DFT results

| crystal | case | functional | remark | result |
|---|---|---|---|---|
| p(2×2)-O/Ir(111) (0.25 ML, fcc hollow) | Cl atom (bonded to Ge, and to Ir of the surface) of intact adsorbed GeCl4, surface coverage 0.98 nm⁻² | r2SCAN+rVV10 | at best metastable, as a reacted form is lower | bond length Cl-Ge 2.46 Å; bond length Cl-Ir (to the surface) 2.40 Å; height above the adsorbate-free surface's top heavy atom 1.2 Å |
| adsorbate-free Ge(100) with buckled Ge-Ge dimers in a p(2×2) arrangement | Cl atom (bonded to Ge of the surface) of the adsorbed product of the step AlCl3 → AlCl2* + Cl*, surface coverage 0.78 nm⁻² | r2SCAN+rVV10 | the product may have lower forms | bond length Cl-Ge (to the surface) 2.19 Å; height above the adsorbate-free surface's top heavy atom 1.5 Å |